Simulation summary

Within r2SCAN-D4//ωB97X-D3(BJ), the gas-phase ion-pair formation e⁻ + GaMe2(NHtBu) → GaMe(NHtBu)⁺ + CH3⁻ + e⁻ (remark: not checked against measurements) is found to have a thermodynamic energy threshold E_thr at 0 K of 9.02 eV. the electron-induced cleavage of a free WF₅(NH₂) molecule into neutral WF₅, the NH₂⁺ fragment ion and 2 outgoing electrons was studied in PBE0-D3(BJ)//ωB97X-D3(BJ) (remark: not checked against measurements), where its thermodynamic energy threshold E_thr at 0 K equals 14.41 eV. the gas-phase ion-pair formation e⁻ + Mo(OMe)4 → Mo(OMe)3⁺ + OCH3⁻ + e⁻ was studied in B2GP-PLYP-D3(BJ)//ωB97X-D3(BJ) (remark: not checked against measurements; a ground state's spin is unsure), where its thermodynamic energy threshold E_thr at 0 K equals 8.00 eV. the gas-phase DEA reaction VOF₂ + e⁻ → VOF + F⁻ was studied in PBE0-D3(BJ)//ωB97X-D3(BJ) (remark: not checked against measurements), where its thermodynamic energy threshold E_thr at 0 K equals 2.23 eV. Within r2SCAN-D4//ωB97X-D3(BJ), ion-pair dissociation of gaseous TiBr into Ti⁺ and Br⁻ by electron impact (remark: not checked against measurements) is found to have a thermodynamic energy threshold E_thr at 0 K of 7.32 eV. the gas-phase dissociative ionization e⁻ + AlCl(OMe) → AlCl⁺ + OCH3 + 2 e⁻ was studied in PBE0-D3(BJ)//ωB97X-D3(BJ) (remark: not checked against measurements), where its thermodynamic energy threshold E_thr at 0 K equals 11.88 eV. Within r2SCAN-D4//ωB97X-D3(BJ), the Ta(OH)₂⁺ + OH + 2e⁻ channel in electron ionization of gas-phase Ta(OH)₃ (remark: not checked against measurements; a ground state's spin is unsure) is found to have a thermodynamic energy threshold E_thr at 0 K of 12.02 eV. Within r2SCAN-D4//ωB97X-D3(BJ), the gas-phase dissociative ionization e⁻ + Mn(EtCp) → Mn⁺ + EtCp + 2 e⁻ (remark: not checked against measurements) is found to have a thermodynamic energy threshold E_thr at 0 K of 9.72 eV. Within r2SCAN-D4//ωB97X-D3(BJ), the gas-phase ion-pair formation e⁻ + AlMe2(SiCl3) → AlMe(SiCl3)⁺ + CH3⁻ + e⁻ (remark: not checked against measurements) is found to have a thermodynamic energy threshold E_thr at 0 K of 10.08 eV. the gas-phase dissociative ionization e⁻ + Hdmpd → CH3C(CH)CH3 + CH3CCH2⁺ + 2 e⁻ (parent molecule: 2,4-dimethyl-1,3-pentadiene) was studied in CCSD(T)//ωB97X-D3(BJ), where its thermodynamic energy threshold E_thr at 0 K equals 12.30 eV. the gas-phase dissociative ionization e⁻ + SnMeBr2 → SnMeBr⁺ + Br + 2 e⁻ was studied in B2GP-PLYP-D3(BJ)//ωB97X-D3(BJ) (remark: not checked against measurements), where its thermodynamic energy threshold E_thr at 0 K equals 10.38 eV. the gas-phase dissociative electron attachment e⁻ + CH2FCF3 → CF3CHF⁻ + H (parent molecule: 1,1,1,2-tetrafluoroethane) was studied in B2GP-PLYP-D3(BJ)//ωB97X-D3(BJ) (remark: not checked against measurements), where its thermodynamic energy threshold E_thr at 0 K equals 2.83 eV.